According to r²SCAN, Cu₅Ni₂Pt (#139) has a bulk elastic modulus of 192 GPa.

According to r2SCAN0, the point defect Pb(Sn) in BiRbSn (#186) (1 in every 8 substituted) has a computed largest eigenvalue gap in the neighborhood of the Fermi level of 0.580 eV and a computed E_gap (HOMO-LUMO) of 0.580 eV.